Simulation summary

crystal	system	method	result
scheelite hafnium germanate	Ti atom occupying a Hf lattice site (Ti_Hf), 1 of 4 replaced	r2SCAN meta-GGA	theoretical largest energy gap near the Fermi level 3.026 eV; theoretical energy separation between the highest filled and lowest empty states 3.026 eV
ZrTiCoPd	(110) film, about 8 Å thick (on the ordered crystal's own axes), with Ir for the outermost Co	DFT-LDA	work function 4.26 eV